crystal & case & method & distance between the O-W neighbours that the load stretches most (at the highest stress) [Å] & radius of the largest void, to the nearest nucleus (at the highest stress) [Å] & largest lateral slip between neighbouring atoms (at the highest stress) [Å] \\
\hline
interstitial O at the Σ3 (111)[1-10] symmetric tilt grain boundary in bcc W & one O atom per 0.17 nm² of boundary, pulled along its normal at 0 K with the lateral lattice held, 30-site bicrystal 4.5 Å across at its narrowest with boundaries 14 Å apart, strain counted from the clean bicrystal's length & r²SCAN & 2.91 & 2.1 & 0.4 \\